First-principles data

crystal & space group & case & theory & remark & solute-vacancy binding energy (positive if they attract) [eV] \\
\hline
Ta₂AlC & P6₃/mmc & tin diffusion by exchange with a vacancy, replacing aluminum, with an aluminum-site vacancy as its partner & r²SCAN & not checked against measurements & 0.33 \\